- Cd$_3$Zn$_3$S$_2$Se$_4$ [P3m1]: TASK hole mass (harmonic mean over directions) 0.525 m_e
- ScAlPAs [I4$_1$md]: DFT (PBEsol) formation energy -0.8 eV/atom
- Na$_2$TiFCl$_4$ [P4/mmm]: r2SCAN meta-GGA formation energy -2.2 eV/atom
- TiMo$_2$TaSi$_4$ [Pmm2], +1.2% (100) biaxial strain: DFT (PBEsol) mean in-plane stress, positive in tension 3.324 GPa
- TiRuNi$_3$Al$_3$ [Amm2], +0.8% [100] uniaxial strain: HSE06 hybrid DFT theoretical band gap 0.0 eV
- PbSi$_7$C$_2$ [Imm2]: optB88-vdW volume 16 Å³/atom
- PbGeP$_2$ [I-42d]: DFT (PBEsol) volume 23 Å³/atom
- C$_6$H$_3$Cl$_3$ [C2/c]: PET-OMat-S+D3(BJ) (machine-learned potential) volume 15 Å³/atom
- Sc$_4$FePd$_2$Zn [R-3m]: PET-OMat-S (machine-learned potential) (remark: without LO-TO splitting) highest zone-center phonon frequency 246 cm-1
- Mg$_3$Pt$_2$Ga$_4$ [C2/m]: optB88-vdW density of states within about 0.2 eV of the Fermi level 0.270 states/eV per atom
- Na2MnF6 [P-31m], spins ferromagnetic: r2SCAN meta-GGA lattice constant a 5.296 Å, lattice constant c 4.537 Å, density 3.238 g/cm³, mean distance to the nearest neighbour 1.917 Å
- CaMg$_3$La$_2$Ni$_4$ [C222]: DFT-LDA formation energy -0.1 eV/atom
- Pt$_5$Cu$_2$Al$_7$ [Cmmm], -1.6% (001) biaxial strain: SOGGA volume 14 Å³/atom
- CsRbAgBi [P2$_1$/m]: r2SCAN meta-GGA hole mass (harmonic mean over directions) 2.135 m_e
- AlB2-type TiB$_2$ [P6/mmm], uniaxial [11-20] strain of +3.6%, laterally clamped: r2SCAN meta-GGA theoretical band gap 0.0 eV; vs expt.: unstrained TiB2 (P6/mmm): band gap 0 eV (a metal, no gap)
- Pb$_4$SnSTe$_4$ [I4/mmm], -2.4% [001] uniaxial strain: r2SCAN meta-GGA volume 32 Å³/atom